Compound  Symmetry  Case  Method  Remark  Result
diffusion of the interstitial C in bulk C54 TiSi2  -  -  DFT-r2SCAN  this method missed its lab check  energy barrier for migration 0.98 eV
lone aluminum adatom on the bare (-111) facet of monoclinic-phase HfO2  -  -  transition-state theory on HSE06//r2SCAN+rVV10 with r2SCAN+rVV10's prefactor  the same calculation in r2SCAN+rVV10 missed its lab check on barriers  adatom hop rate per path along the second-easiest diffusion direction at 25 °C 2.6e-07 s⁻¹; adatom hop rate per path along the second-easiest diffusion direction at 100 °C 0.0023 s⁻¹; adatom hop rate per path along the second-easiest diffusion direction at 250 °C 73 s⁻¹; adatom hop rate per path along the second-easiest diffusion direction at 400 °C 23000 s⁻¹
β-Ga2O3  C2/m  Tc on Ga's site, charge +2, spin 1, on the Ga site with 6 O at a mean 2.00 Å, about C1 symmetry, nucleus: Ga with 6 O at 1.91 to 2.18 Å, 3.17 Å from the atom with the most spin  DFT-HSE06  the isotropic part lacks core polarization  ⁶⁹Ga A-tensor eigenvalue of least magnitude 28.1 MHz; gallium-69 hyperfine parameter along the principal axis of second-strongest coupling 28.3 MHz; principal value of A(⁶⁹Ga) with the greatest magnitude 32.7 MHz
dissociation of adsorbed Rh(cyclo[CH2CH2CHCHCH2CHCHCH]) into Rh* and cyclo[CH2CH2CHCHCH2CHCHCH]* on Rh(100)  -  -  harmonic transition-state theory on RPBE//rev-vdW-DF2  DFT didn't follow the whole path  200 °C forward rate constant, log10(k/s⁻¹) -1.1; 300 °C forward rate constant, log10(k/s⁻¹) 1.2; 400 °C forward rate constant, log10(k/s⁻¹) 2.8; common logarithm of the rate constant of the back reaction in s⁻¹ per site, at 300 °C and unit coverages 1.1
amorphous Ga-Zn-O with Ga:Zn = 2:1  -  O atom (neighbours Ga at 1.84 Å (which has 3 O), Zn at 1.86 Å (3 O), Zn at 1.93 Å (4 O); 2.34 Å from the defect) at an O vacancy (charge 0; the missing O was bonded to 2 Ga and 1 Zn; nearest metals Ga at 1.5 Å, Ga at 1.6 Å, Zn at 2.4 Å, Zn at 3.1 Å and Ga at 3.2 Å)  r2SCAN ΔSCF  not checked against measurements; a learned potential made the glass  core-electron binding energy shift ΔCEBE of O 1s from the O mean in the defect-free film -0.52 eV
gas-phase protolysis MoCp2Cl2 + N2H4 → Mo(NH2NH)Cp2Cl + HCl  -  -  ωB97M-V//ωB97X-D3(BJ)  this method missed its lab check on activation energies  298 K enthalpy of the transition structure for elementary step 2 of 2 on the singlet PES relative to infinitely separated reactants 43.2 kJ mol⁻¹
amorphous In-Ga-O with In:Ga = 2:1  -  O atom (bonded to 1 In and 2 Ga at 1.87 to 2.16 Å), sample 6, generated by quenching, no defect introduced  HSE06 on r2SCAN geometries  such values missed their lab check; a learned potential made the glass  NQCC C_Q for ¹⁷O 4.54 MHz
reaction Zr(Cp)* → Zr* + (Cp)* on Al-terminated D023-ZrAl3(110)  -  -  harmonic transition-state theory on optB88-vdW//rev-vdW-DF2  the same calculation in rev-vdW-DF2 missed its lab check on barriers  200 °C forward rate constant, log10(k/s⁻¹) -13.4; 300 °C forward rate constant, log10(k/s⁻¹) -8.8; 400 °C forward rate constant, log10(k/s⁻¹) -5.6; common logarithm of the rate constant of the back reaction in s⁻¹ per site, at 300 °C and unit coverages 8.1